r2SCAN with a full core hole run on non-crystalline In–Ga–Zn oxide with [In]:[Ga]:[Zn] = 2:1:1, O atom (neighbours Ga at 1.81 Å (which has 4 O), Zn at 1.93 Å (4 O), Zn at 1.98 Å (4 O)), defect-free, quenched sample 3, 1 eV broadening, energy scale calibrated to ZnO's measured peak (remark: such values missed their lab check; a learned potential made the glass) finished: onset of the O K-edge absorption (where the cross-section reaches 0.25 Mb) = 532.22 eV, centroid of the O K-edge absorption (over 528 to 548 eV) = 538.47 eV, peak energy of the O K-edge absorption (1st of 3 peaks) = 535.8 eV, peak energy of the O K-edge absorption (2nd of 3 peaks) = 540.6 eV, peak energy of the O K-edge absorption (3rd of 3 peaks) = 547.2 eV
r2SCAN with HSE06 band edges + a polaron self-interaction correction run on ScAl7N8 (Cm), Be on Al's site, an ordered alloy, on the 2a site with 4 N neighbours at a mean 1.91 Å (remark: the host's gap may be too narrow; this method missed its lab check) finished: transition level above valence band (0/-1) = 1.61 eV, transition level below conduction band (0/-1) = 3.73 eV
r2SCAN+rVV10 run on single Sc atom on free-standing graphene with a mono-H-terminated divacancy (4 rim atoms, one H each), at the transition state for passing through finished: distance from the sheet's mid-plane = 0.00 Å, Bader charge of Sc = 1.58 e, shortest Sc-H distance = 2.11 Å, shortest Sc-C distance = 2.15 Å, deformation energy of the sheet = 2.57 eV
PBEsol run on Mo (#229), Mo di-vacancy (remark: the same calculation in r2SCAN missed its lab check on diffusion in compounds, but not in pure metals) finished: formation energy = 5.97 eV
DD-r2SCAN run on HfO4Zr (#7), W_Hf, net spin 1 μB at charge -5 and 0 μB at charge -6 (remark: one charge is never the lowest (negative U); the same atoms are lower as another defect; a lower electronic state was found; an unsure charge correction; such values missed their lab check) finished: relaxation energy (charge -5, from the geometry of charge -6) = 1.07 eV, Huang Rhys factor (charge -5, from the geometry of charge -6) = 47, effective phonon energy (charge -5, along the -5/-6 configuration coordinate) = 18 meV, relaxation energy (charge -6, from the geometry of charge -5) = 1.16 eV, Huang Rhys factor (charge -6, from the geometry of charge -5) = 36, effective phonon energy (charge -6, along the -5/-6 configuration coordinate) = 26 meV
r2SCAN run on hafnon (HfO4Si), (F_O + H_i) complex, charge 0, C1 symmetry, local vibrational mode: the highest of 4, mainly a stretch of Si-H finished: share of the mode's kinetic energy (on the defect's H) = 0.97, share of the mode's kinetic energy (on a Si 1.45 Å from the defect's H) = 0.03, angle of the motion from the c axis (for the defect's H) = 73 degrees
r2SCAN+rVV10 on r2SCAN geometries run on Si (#227), (111) cleavage through a layer of interstitial H, 15.61 H per nm² or 2 per primitive cell of the plane, neutral cell, cut between atomic planes 2.36 Å apart (remark: not checked against measurements; the guests by themselves already part the crystal) finished: change in the rigid work of separation per H atom (from the pure crystal's) = -1.34 eV, peak traction (in rigid separation, estimated at r2SCAN's peak opening) = 0.35 GPa, relative change in the peak traction (from the pure crystal's, estimated at r2SCAN's peak opening) = -98.5 %
ωB97M-V/C-PCM//B3LYP-D4 run on HF + Ge(OH)4 reaction yielding H2O + GeF(OH)3 in water, undissociated molecules at 1 mol/L in pure water, no explicit solvent (remark: checked against only a few measurements) finished: Gibbs energy of reaction at 25 °C = -19.1 kJ/mol
RPBE//r2SCAN+rVV10 run on β-Si3N4(0001) with a mixed termination of 6.0 NH2 nm⁻² and 6.0 NH nm⁻², etch step (*N)2(*NH)SiF + HCl(g) + NH3(g) → (*N)2SiClF···*NH2 + NH3(g) (HCl adding across the Si-N back bond (to *NH), with NH3 as the proton's relay), 1.50 nm² cell (remark: r2SCAN+rVV10 missed its lab check on barriers; a higher saddle may lie on the way; the saddle covers only a later part of the step; the saddle covers only part of the step) finished: reverse barrier (from an intermediate) = 2.23 eV
B3LYP-D4/C-PCM run on second transition state in the aqueous cleavage of the Si-F bond of Si(SiH3)3-F (a cluster model of silicon after a halogen's etch) by OH⁻, 6 further explicit waters, etchant at 1 mol/L, associative path; at this point: Si-F breaks finished: Si-F distance (bond to the leaving group) = 2.158 Å, magnitude of the imaginary frequency = 92 cm-1
HSE06 on r2SCAN geometries run on amorphous In-Ga-Zn oxide (In:Ga:Zn = 2:1:3), In atom (bonded to 6 O; 3.24 Å from the defect) at interstitial H (charge -1; as H on metal; nearest metals In at 1.8 Å, In at 2.5 Å, In at 2.9 Å, In at 3.2 Å and Zn at 3.3 Å) (remark: such values missed their lab check, which had only other elements; a learned potential made the glass; usually not the lowest form at this charge) finished: quadrupole coupling C_Q of ¹¹⁵In = 142 MHz
PBE0-D3(BJ)//ωB97X-D3(BJ) run on reaction S2Cl2(g) + e⁻ → SCl⁺(g) + SCl(g) + 2e⁻, parent molecule: disulfur dichloride (remark: not checked against measurements) finished: thermochemical threshold energy at 0 K = 12.21 eV
r2SCAN run on non-crystalline In–Ga–Zn oxide with [In]:[Ga]:[Zn] = 1:1:4, Zn atom (bonded to 4 O at 1.89 to 2.02 Å), defect-free, quenched sample 1 (remark: such values missed their lab check; a learned potential made the glass) finished: quadrupole coupling C_Q of ⁶⁷Zn = -17.4 MHz, field-gradient asymmetry η = 0.71
TASK run on Se vacancy with added H near the interface of amorphous HfO2 on monolayer WSe2, 1.6 Å into the monolayer WSe2 from interface 1 (remark: one site in one model; shallow levels aren't counted; the passivant doesn't stay bonded at the defect; its depth differs with its charge) finished: stable charge with the Fermi level at the VBM of monolayer WSe2 = 1 e, stable charge with the Fermi level at the CBM of monolayer WSe2 = -1 e
r2SCAN+rVV10 run on (100) slab in vacuum with 8 cation layers cleaved from bulk rock-salt MgO (space group Fm-3m), 2×2 cell, with 4 HF taken up on each face per 35 Å² cell (remark: not checked against measurements; it may have no barrier to the lower form; only metastable) finished: surface stress along the cell's 5.92 Å edge (positive if tensile) = -0.49 N/m, surface stress perpendicular to the cell's 5.92 Å edge (positive if tensile) = 1.02 N/m, magnitude of the shear surface stress along the cell's 5.92 Å edge = 0.31 N/m
scalar-relativistic CCSD(T) run on isolated neutral Sn–La diatomic system, lowest electronic state found, relative to the separate atoms (remark: not checked against measurements; less sure, as one determinant describes the pair poorly) finished: interaction energy (1.8 Å apart) = 14.72 eV, interaction energy (2 Å apart) = 5.790 eV
rev-vdW-DF2 run on Mo(C6H6)(CO)3 in the solid state, molecular crystal, space group P21/m, 2 formula units per primitive cell (remark: this method missed its lab check on differences between like compounds; melting and decomposition are ignored; this method overstates metal-organics' vapor pressures, on average over tenfold; a very soft mode may overstate the entropy and pressure; this functional's sublimation energies depend on the pseudopotentials) finished: log10 of the vapor pressure in Pa (25 °C) = -2.4, log10 of the vapor pressure in Pa (75 °C) = 0.2, log10 of the vapor pressure in Pa (125 °C) = 2.1, log10 of the vapor pressure in Pa (175 °C) = 3.5, sublimation temperature at a vapor pressure of 1 Torr = 400 K
r2SCAN run on amorphous In-Ga-Zn oxide (In:Ga:Zn = 5:1:3), O atom (neighbours Zn at 1.92 Å (which has 4 O), In at 2.12 Å (6 O), In at 2.17 Å (6 O); 2.61 Å from the defect) at interstitial H (charge -1; as H on metal; nearest metals Zn at 1.7 Å, In at 1.7 Å, Zn at 2.5 Å, In at 3.1 Å and In at 3.3 Å) (remark: not checked against measurements; a learned potential made the glass; usually not the lowest form at this charge; without the cell's charged background, about 0.2 eV higher per unit of positive charge; with the core hole its sign may differ) finished: initial-state O 1s binding-energy shift (relative to its element's mean in the defect-free film) = -0.79 eV, initial-state O 1s binding-energy shift (relative to the same atom without the defect) = -1.06 eV
PBEsol (partly with r2SCAN force constants) + T-matrix and Boltzmann transport run on zinc-blende AsGa (#216), Hf_Ga, charge +1, no free-carrier scattering, 1e20 defects/cm³ (remark: the same calculation in r2SCAN missed its lab check on dopants that give free carriers; the defect's scattering is probably a little low; from a small supercell, whose images affect the defect strongly) finished: lattice thermal conductivity at 200 K = 25.2 W/(m K), lattice thermal conductivity at 400 K = 14.5 W/(m K), lattice thermal conductivity at 600 K = 10.2 W/(m K)
LAK on r2SCAN geometries run on a-Ga-Zn-O (cation ratio Ga:Zn = 1:2), H atom (of a hydroxyl; nearest O at 1.033 and 1.43 Å; its O has Zn at 1.98 Å (which has 3 O), Zn at 2.05 Å (5 O), Ga at 2.26 Å (4 O)) at interstitial H (charge -1; as a hydroxyl; nearest metals Zn at 2.3 Å, Zn at 2.4 Å, Ga at 2.6 Å, Ga at 2.6 Å and Ga at 2.9 Å) (remark: such values missed their lab check, which had only other elements; a learned potential made the glass; metals trap two of the electrons, and in HSE06 such forms are almost never as stable as charge +1) finished: quadrupole coupling C_Q of ²H = 0.125 MHz, field-gradient asymmetry η = 0.06
PBEsol run on W (#229), impurity-diffusion jump of one chromium atom into a neighboring tungsten vacancy, 2.74 Å jump with fractional vector 0.5, 0.5, 0.5 (remark: not checked against measurements) finished: energy barrier = 1.50 eV
HSE06 run on amorphous indium gallium oxide (2:1 In:Ga) with one O replaced by N, at an O site originally bonded to Ga at 1.83 Å, In at 2.03 Å, In at 2.11 Å (remark: a learned potential made the glass; not checked against measurements, and a related check on crystals missed; a single hole may be bound too weakly; one site in one model) finished: transition level below conduction band (+1/0) = 0.50 eV, transition level below conduction band (0/-1) = 0.42 eV, transition level above valence band (+1/0) = 2.03 eV, transition level above valence band (0/-1) = 2.12 eV
RPBE//rev-vdW-DF2 run on the reaction SiICH2CHCH2* → CH2CHCH2* + SiI* on Si-terminated PtSi(011) (axes b < a < c) finished: activation barrier from the adsorbed reactant = 0.57 eV
r2SCAN run on Mo substituting for Si at the coincidence interface of tetragonal MoSi2(110) with bcc Ta(110), substituting for Si 1.2 Å from the interface plane, one antisite atom per 1.06 nm², matched at 3:7 surface cells, rotated by 24.7°, Ta strained by 1.4% and -3.1% (remark: not checked against measurements; an idealized interface, with no sites tried inside the Ta) finished: segregation energy from a substitutional site in bulk MoSi2 (negative if bound) = -1.87 eV
r2SCAN+rVV10 run on O-deficient, Y-doped monoclinic HfO2 (P21/c), 6.25% of cation sites holding Y and 1.56% of O sites empty for charge neutrality, clamped to the polar phase's (111) plane at +3% biaxial strain, in its own lowest orientation, one quasi-random Hf30Y2O63 cell (remark: not checked against measurements) finished: mean static permittivity (at fixed strain) = 18.4, static permittivity normal to the film (at fixed strain, with its long axis at about 55° to the film's normal, its twofold axis at about 55° to the film's normal and the normal within its obtuse angle) = 18.4, mean optical permittivity = 4.62, lowest principal static permittivity (at fixed strain) = 15.4, middle principal static permittivity (at fixed strain) = 18.9, highest principal static permittivity (at fixed strain) = 21.0
transition-state theory on rev-vdW-DF2//r2SCAN+rVV10 run on Ru (0001), bare, reaction HfCl4 → HfCl3* + Cl* at a full inhibitor layer of HCOOH (bound by HCOOH → CHO2* + ½ H2; 7.6 per nm²), 1.57 nm² cell, gas at 10 Pa (remark: not checked against measurements; from a constrained structure, not a true saddle; the inhibitors move aside, over an unknown barrier; with estimated vibrations) finished: log10 of the rate constant of the reaction from the adsorbed state in s⁻¹ (250 °C) = 1.2
PBE0-D3(BJ)//ωB97X-D3(BJ) run on reactant complex of the gas-phase abstraction Ru(EtCp)2 + OH → Ru(cyclo[C(CH2CH2)CHCHCHCH])(EtCp) + H2O, doublet (remark: not checked against measurements) finished: enthalpy at 298 K relative to the separated reactants = -32.3 kJ/mol
vdW-DF2 run on HF adsorbed on bare RuAl(110), coverage 1.00 per nm², intact (remark: the same calculation in r2SCAN+rVV10 missed its lab check; at best metastable, as a reacted form is lower in r2SCAN+rVV10) finished: adsorption energy (negative if bound) = -0.22 eV
harmonic transition-state theory on RPBE//rev-vdW-DF2 run on the reaction Co(tmeda)* → Co(CH3N(CH2)CH2CH2N(CH3)CH3)* + H* on Co/Si-terminated CoSi(100), tmeda: tetramethylethylenediamine finished: log10 of the forward rate constant in s⁻¹ (200 °C) = 5.9, log10 of the forward rate constant in s⁻¹ (300 °C) = 7.0, log10 of the forward rate constant in s⁻¹ (400 °C) = 7.8, log10 of the backward rate constant in s⁻¹ (300 °C, per site at unit coverages) = 6.0
r2SCAN+rVV10 run on P21/c-phase ZrO2 with 6.25% of cation sites Y, 6.25% of cation sites Ga and 3.12% of O sites vacant to compensate charge, stress-free, one quasi-random Zr28Y2Ga2O62 cell (remark: not checked against measurements) finished: mean optical permittivity = 4.73
optB88-vdW//rev-vdW-DF2 run on OCHCHCO adsorbed on Co(0001) (remark: the same calculation in rev-vdW-DF2 missed its lab check on binding energies) finished: harmonic free energy of adsorption at 10 Pa (200 °C) = -0.56 eV, harmonic free energy of adsorption at 10 Pa (300 °C) = -0.25 eV, harmonic free energy of adsorption at 10 Pa (400 °C) = 0.04 eV
ωB97M-V//ωB97X-D3(BJ) run on gaseous Mo(O)MeCl⁻, anion of: chloro(methyl)oxomolybdenum finished: ground-state spin multiplicity = 2